Simulation summary

tetragonal PdHfSc2 in P4/mmm, no. 123 / PBEsol+DMFT / highest long-lived on-site d-electron moment in the paramagnetic (PM) phase 0.000 μB / instantaneous d-shell moment (maximum over sites) 0.737 μB / effective mass enhancement 1.001
cubic AlCoMn2 in F-43m, no. 216, strained +4.5% in shear between [110] and [001] / PBEsol+DMFT / highest long-lived on-site d-electron moment in the paramagnetic (PM) phase 3.155 μB / instantaneous d-shell moment (maximum over sites) 3.412 μB